Computed values

In2Au [I4/mcm, tetragonal] by PET-OMat-S (machine-learned potential) (remark: doubtful: it relaxed to a cell whose proportions differ from the given one's by over 8%) -> shear modulus (Hill average) 10.50 GPa, Young's modulus (Hill average) 29.54 GPa, elastic constant C11 80.21 GPa, elastic constant C12 50.09 GPa, elastic constant C13 42.98 GPa, elastic constant C33 57.45 GPa
LaSrSi4 [I-4m2, tetragonal] by MACE-MPA-0 (machine-learned potential) -> shear modulus (Hill average) 34.08 GPa, Young's modulus (Hill average) 87.46 GPa, elastic constant C11 89.77 GPa, elastic constant C12 48.70 GPa, elastic constant C13 51.84 GPa, elastic constant C33 130.9 GPa
YBi2ScO6 [P1] by SevenNet-0 (machine-learned potential) -> shear modulus (Hill average) 36.78 GPa, Young's modulus (Hill average) 98.81 GPa, highest zone-centre vibration of the computed cell 552.6 cm⁻¹, energy of mixing from Y3ScO6 and Bi3ScO6 in the R-3 structure 6.869 meV/atom, Poisson's ratio (Hill average) 0.343, longitudinal speed of sound in a polycrystal 4.719 km/s
RhCa2F8 [C2/m, monoclinic] by SevenNet-l3i5 (machine-learned potential) -> shear modulus (Hill average) 21.74 GPa, Young's modulus (Hill average) 58.26 GPa, Poisson's ratio (Hill average) 0.340, longitudinal speed of sound in a polycrystal 5.009 km/s, transverse speed of sound in a polycrystal 2.468 km/s, elastic Debye temperature 340.9 K
Hg4CdSTe4 [Imm2, orthorhombic] by DFT (PBEsol) -> shear modulus (Hill average) 14.54 GPa, Young's modulus (Hill average) 39.30 GPa, Poisson's ratio (Hill average) 0.352, longitudinal speed of sound in a polycrystal 2.921 km/s, transverse speed of sound in a polycrystal 1.396 km/s, elastic Debye temperature 146.6 K
Ga3Al3Ag2Ca2 [C2, monoclinic] by PET-MAD-S 1.6 (machine-learned potential) -> shear modulus (Hill average) 35.84 GPa, Young's modulus (Hill average) 90.99 GPa, highest zone-centre vibration of the computed cell 294.4 cm⁻¹, energy of mixing from CaAgGa3 and CaAgAl3 in the I4mm structure -50.06 meV/atom, Poisson's ratio (Hill average) 0.269, longitudinal speed of sound in a polycrystal 4.824 km/s
TlNa2PO4 [I-42m, tetragonal] by SevenNet-l3i5 (machine-learned potential) -> shear modulus (Hill average) 16.57 GPa, Young's modulus (Hill average) 44.53 GPa, elastic constant C11 91.65 GPa, elastic constant C12 33.32 GPa, elastic constant C13 39.48 GPa, elastic constant C33 46.42 GPa
Al6NiFe5 [Cmmm, orthorhombic] by PET-OMat-S (machine-learned potential) -> shear modulus (Hill average) 84.30 GPa, Young's modulus (Hill average) 216.3 GPa, Poisson's ratio (Hill average) 0.283, longitudinal speed of sound in a polycrystal 6.905 km/s, transverse speed of sound in a polycrystal 3.800 km/s, elastic Debye temperature 553.1 K